Simulation summary

When Cs2NaLaBr2Cl4 (I4/mmm) is calculated with SevenNet-l3i5+D3(BJ) (machine-learned potential), the V/N is 34.8 A^3/atom.
We ran HSE on the (10-10) surface of NiGaF6 (R-3) (4.2 Å film) (remark: doubtful: this k-mesh is coarse for a metal) and found that its EA is 8.04 eV.
We ran r²SCAN+SOC on a neutral Mg-on-Ba antisite defect in Ba2MgGa4Al3 (P-4m2, tetragonal) (30-atom cell, chemical potentials of the pure elements) (remark: doubtful: it includes the strain energy of another functional's geometry) and found that its formation enthalpy is 2.66 eV.
When In3Ga3PAs5 (P1, triclinic) is calculated with SCAN (remark: doubtful: it includes the strain energy of another functional's geometry), the formation enthalpy is -0.34 eV/atom.
When the (010) facet of In4AlAs3Sb2 (Cm, monoclinic) (8.7 Å thick film) is calculated with r²SCAN, the ionization potential is 5.08 eV.
When Sc2In2Al3N7 (Cm, monoclinic) is calculated with BEEF-vdW, the computed bandgap is 1.92 eV.
We ran PET-OMat-S (machine-learned potential) on NiAg2Al5 (R3m, rhombohedral) (remark: without LO-TO splitting) and found that its highest optical phonon frequency at Γ is 340 cm⁻¹.
We ran PBEsol+SOC on a sheet of CrSCl (P3m1) (3 layers) and found that its largest on-site spin moment is 2.963 Bohr magnetons and its magnitude of the largest atomic orbital magnetic moment is 0.019 Bohr magnetons.
We ran r²SCAN on Ta substituting for Pt in FePt2Ni (P4/mmm) (1 in 16) and found that its density of states N(E) averaged over approximately E_F ± 0.4 eV is 0.644 states/eV per atom, its spin polarization around the Fermi energy is -51.64 %, its total spin moment per cell is 37.58 Bohr magnetons and its largest on-site spin moment is 3.475 Bohr magnetons.
We ran MACE-MPA-0 (machine-learned potential) on W5Mo3 (R32) and found that its c44 is 99.61 GPa, its ν_H is 0.383, its longitudinal wave velocity of the polycrystalline aggregate is 4.732 km/s, its transverse sound velocity v_t of the polycrystalline aggregate is 2.063 km/s and its elastic Debye temperature θ_D is 274.6 K.
When Sb substituting for S (site 1 of 2) in a sheet of ZrS2Br2 (8.33% Sb) is calculated with WC (remark: doubtful), the computed widest gap in the density of states around E_F is 0.474 eV.
When a Pd substitutional on Nb in NbS (P-3m1, trigonal) (1 out of 18) is calculated with r²SCAN, the energy of substitution is 0.91 eV.
We ran GGA-PBEsol on a neutral H interstitial in MgMnAu14 (P4/mmm) (32-atom cell, from the pure elements) and found that its formation enthalpy is 0.84 eV.
We ran r²SCAN on Cs6TaNbPo8 (P-43m, cubic) and found that its V/N is 51.7 A^3/atom.
When SrNbNO2 (Ima2, orthorhombic) is calculated with r²SCAN, the unit-cell edge length a is 7.997 Å, the unit-cell parameter b is 5.767 Å and the c-axis lattice parameter is 5.832 Å.
We ran PET-OMat-S (machine-learned potential) on HfTiNb2Ge2 (I4mm, tetragonal) and found that its frequency of the lowest Γ-point optical mode (negative values denote imaginary frequencies) is 89.92 cm⁻¹.